Computed values

ωB97M-V//ωB97X-D3(BJ) run on gas-phase dissociation 1-C4F8⁻ → CF3CFCFCF2 + F⁻, parent molecule: octafluoro-1-butene (remark: not checked against measurements) finished: dissociation energy D_0 = 1.58 eV